r2SCAN gives La2NiGe3 [Pmm2] a density of states at the Fermi energy of 0.37 per eV per atom.
r2SCAN gives Ca1 Ni1 Sb1 [Pnma] a density of states at the Fermi energy of 0.54 per eV per atom.